Task: estimate the DFT-r2SCAN result for a struck B lattice atom in cubic BN [F4̄3m] (184-atom simulation box at 0 K, individual trajectory at recoil energy 74 eV, 4 bonded N neighbours, impulse along [0.34 0.92 -1] at 49° to the direction towards one of them, B atom 2.5 Å forward along the recoil axis and 0.6 Å off it) (remark: not checked against measurements).
Answer: excess energy of the relaxed damaged cell over the undamaged cell 14.16 eV

Q: What does DFT-HSE06 give for Ca(Al) in cubic ordered In₀.₂₅Al₀.₇₅P [P4̄3m] (ordered alloy, chemical potentials referenced to the elemental phases) (remark: not converged with the cell's size; not checked against measurements)?
A: The formation energy in the 0 charge state with the Fermi level at the valence band maximum is 1.64 eV.